First-principles data

r2SCAN on r2SCAN+rVV10 geometries gives intact adsorbed H2O on amorphous InGaZnO₄ surface with OH at an areal density of 6.9 nm⁻² (0.86 nm⁻² coverage) (remark: one small patch, and a learned potential made the glass; the surface is metastable, as it has a lower form) a shift of the vacuum level by the adsorbate (relative to the adsorbate-free surface) of -0.15 eV. r2SCAN on r2SCAN+rVV10 geometries gives reacted H2O2 (split into H2O (with no bond to the surface) and O (on Si)) on NH₂/H-terminated Si(100)-(2×1) (one of each per dimer, all NH₂ on the same side of the dimer row) (0.85 nm⁻² coverage) (remark: other products may be lower) a shift of the vacuum level by the adsorbate (relative to the adsorbate-free surface) of 0.46 eV. r2SCAN on r2SCAN+rVV10 geometries gives intact adsorbed pyridine on a-SiO₂ (4.1 F/nm²) (0.69 nm⁻² coverage) (remark: one small patch, and a learned potential made the glass; the surface is metastable, as it has a lower form) a shift of the vacuum level by the adsorbate (relative to the adsorbate-free surface) of -1.18 eV. r2SCAN on r2SCAN+rVV10 geometries predicts that intact adsorbed HNMe2 on clean MgO(100) surface (0.71 nm⁻² coverage) has a shift of the vacuum level by the adsorbate (relative to the adsorbate-free surface) of -0.40 eV. r2SCAN on r2SCAN+rVV10 geometries predicts that intact adsorbed BF3 on amorphous Al2O3 with 7.2 F per nm² (coverage 0.90 per nm²) (remark: one small patch, and a learned potential made the glass; the surface is metastable, as it has a lower form; a bond of the surface opens) has a shift of the vacuum level by the adsorbate (relative to the adsorbate-free surface) of 0.65 eV. r2SCAN on r2SCAN+rVV10 geometries gives reacted ZnEt2 (split into C2H5Zn (on N and Si) and C2H5 (on Si)) on bare β-Si3N4(0001) (coverage 0.67 per nm²) (remark: the surface is metastable, as it has a lower form; other products may be lower) a shift of the vacuum level by the adsorbate (relative to the adsorbate-free surface) of -0.67 eV. r2SCAN on r2SCAN+rVV10 geometries predicts that reacted H2S (split into SH (on Zr) and H (on O)) on hydroxylated monoclinic ZrO₂ (1̄11) facet with 4.5 μ-OH groups per nm² (0.75 nm⁻² coverage) (remark: other products may be lower) has a shift of the vacuum level by the adsorbate (relative to the adsorbate-free surface) of 0.14 eV. r2SCAN on r2SCAN+rVV10 geometries predicts that the adsorbed product of the step O-InMe2* + H2O → O-InMe(OH)* + CH4 (earlier: InMe3 binds at O-H and loses Me as CH4) on hydroxylated w-ZnO(0001) with a bridging OH coverage of 5.6 nm⁻² (0.92 nm⁻² coverage) (remark: the slab has an unscreened polarization field; the product may have lower forms) has a shift of the vacuum level by the adsorbate (relative to the adsorbate-free surface) of 0.75 eV. r2SCAN on r2SCAN+rVV10 geometries gives the adsorbed product of the step N-H* + Hf(NMe2)4 → N-Hf(NMe2)3* + HNMe2 on AlN(101̄0) with one NH₂ adsorbed at each top-layer Al site and one H at each top-layer N site (1.08 nm⁻² coverage) (remark: the product may have lower forms) a shift of the vacuum level by the adsorbate (relative to the adsorbate-free surface) of 0.62 eV. r2SCAN on r2SCAN+rVV10 geometries gives reacted AlMe3 (split into C2H6Al (on Ge) and CH3 (on Ge)) on bare Ge(100) in the p(2×2) buckled-dimer reconstruction (0.78 nm⁻² coverage) (remark: other products may be lower) a shift of the vacuum level by the adsorbate (relative to the adsorbate-free surface) of -0.39 eV. r2SCAN on r2SCAN+rVV10 geometries predicts that intact adsorbed 1,2,4-triazole on hydroxylated (1̄11) surface of monoclinic HfO₂ with 2.3 terminal and 2.3 bridging OH groups per nm² (0.76 nm⁻² coverage) has a shift of the vacuum level by the adsorbate (relative to the adsorbate-free surface) of -0.09 eV. r2SCAN on r2SCAN+rVV10 geometries predicts that the adsorbed product of the step Hf(NMe2)4 → Hf(NMe2)3* + NMe2* on bare InP(110) (coverage 0.68 per nm²) (remark: the product may have lower forms) has a shift of the vacuum level by the adsorbate (relative to the adsorbate-free surface) of -0.96 eV.